crystal; space group; case; method; remark; top optical phonon [cm⁻¹]
K2Pb2Se3; C2/m; -; PBEsol; without LO-TO splitting; 158
Al3Ge; Pm-3m; -; PBEsol; without LO-TO splitting; 285
In2Ga2PAs3; R3m; -; PET-OMAD-S (machine-learned potential); without LO-TO splitting; 318
Ca4Cu3AuGa2; Cm; -; PET-MAD-S 1.6 (machine-learned potential); without LO-TO splitting; 213
NiAgIn4; P4/mmm; P = 1.5 GPa; PBEsol; without LO-TO splitting; 198
Pb5Se4Te; C2/m; -; HSE06; without LO-TO splitting; 134
KLi2CuO2; I4/mmm; -; SevenNet-l3i5 (machine-learned potential); without LO-TO splitting; 670
Mg3ZnSeTe3; Cm; biaxially strained by -0.75% in the (100) plane; PET-OMAD-S (machine-learned potential); without LO-TO splitting; 288
CdZn4Te5; R3m; -; r2SCAN; without LO-TO splitting; 195
Cr4Ru; I4/m; biaxially strained by +1% in the (001) plane; PBEsol; without LO-TO splitting; 296
Ir2RhNi; I-4m2; -; PET-OMat-S (machine-learned potential); without LO-TO splitting; 223
Ga3AlBAs5; R3m; -; PBEsol; "doubtful: differences from other cells or methods may come from unequal k-meshes, smearings or other settings; without LO-TO splitting"; 610